α-quartz silica (P3_221), carbon–copper complex (C_O–Cu_i), lowest formation energy configuration for each q; r²SCAN (remark: the spin is unsure; not checked against measurements); relaxation volume at charge +1, Fermi level at the top of the valence band: 17.3 Å^3; relaxation volume in charge state +1 with the Fermi level at the conduction band minimum: 32.2 Å^3
ordered Hf0.5Zr0.5O2 (Pc), strontium–tungsten complex (Sr_Hf–W_Hf), ordered alloy, lowest-energy configuration for each charge state; HSE (remark: not checked against measurements); defect relaxation volume for q = 0: 9.4 Å^3; dE_f/dε for biaxial strain in the (001) plane, tension positive, q = 0: -175 meV/%; ∂E_form/∂ε for [100] uniaxial loading with free lateral relaxation, tensile strain positive, charge 0: -59 meV/%